DFT results

## ThNa2F6 in P321
DFT-r2SCAN results
refractive indices for light polarised (across c): 1.496
refractive indices for light polarised (along c): 1.543

## V2Sr3H2O5 in Immm
DFT-r2SCAN results
energy above hull: 0.0 meV/atom
cohesive energy: 5.21 eV/atom
density: 5.04 g/cm³

## L10 PtV
DFT-r2SCAN results
highest phonon frequency: 308 cm-1
mean phonon frequency: 173 cm-1
Debye temperature of the mean phonon frequency: 331 K
widest phonon gap: 0 cm-1
zero point energy: 32.1 meV/atom
isochoric specific heat at 298 K: 0.190 J/(g K)

## NbFeSr4O8 in Cmmm
DFT-HSE06 results
electronic permittivity: 4.09
refractive index: 2.02
birefringence: 0.003
reflectance below the gap: 0.115
electronic polarisability: 24.0 Å³ per formula unit